O_i in a-InGaZnO$_{4}$, site forming a peroxide in charge state 0, one O bonded to Ga (1.91 Å) and In (2.63 Å), the other to two In (2.17 and 2.24 Å); HISS (remark: a learned potential made the glass; not checked against measurements, and a related check on crystals missed; a single hole may be bound too weakly; one site in one model; includes a lasting rearrangement of the glass; a lower form of another sort isn't counted); transition level below conduction band (0/-1): 1.01 eV; transition level below conduction band (-1/-2): 2.15 eV; transition level above valence band (0/-1): 2.28 eV; transition level above valence band (-1/-2): 1.15 eV